{"compound": "amorphous SiO2 with 4.1 OH/nm²", "system": "reaction O-[C3H9Si]* + MoO2Cl2 → O-MoOCl2(O[C3H9Si])* at a full inhibitor layer of hexamethyldisilazane (bound by SiMe3(NHSiMe3) + H* → SiC3H9* + SiC3H11N; 2.8 per nm²), cell footprint 1.45 nm², gas pressure set to 10 Pa", "method": "transition-state theory on HSE06-D3(BJ)//r2SCAN+rVV10", "remark": "not checked against measurements; one patch of a glass that a learned potential made; the product can fall back, so it assumes a further step that takes 1 s; the slab has a lower form; with estimated vibrations", "log10 of the net turnover frequency in s⁻¹ at 250 °C, neglecting competing reactions": -11.7, "log10 of the net turnover frequency in s⁻¹ at 400 °C, neglecting competing reactions": -11.1, "log10 of the net turnover frequency in s⁻¹ at 550 °C, neglecting competing reactions": -11.6}